Computed values

amorphous SiO2 surface model (OH coverage = 4.1 nm⁻²), band of the O-H stretch of OH bonded to Si (2 modes per cell) at the reacting site before the step O-H* + SiMe3(NC4H8) → O-SiMe2(NC4H8)* + CH4, 1.5 nm² cell by r²SCAN+rVV10 (remark: not checked against measurements; one small patch, and a learned potential made the glass) => IR intensity per cell with the field normal to the surface 110 km/mol